{"formula": "Rh4VTi5", "sg": "P4/mmm", "xc": "DFT-r2SCAN", "states at the Fermi level per eV per atom of its element (Ti 3d)": 0.99, "states at the Fermi level per eV per atom of its element (V 3d)": 0.80, "states at the Fermi level per eV per atom of its element (Rh 4d)": 0.63}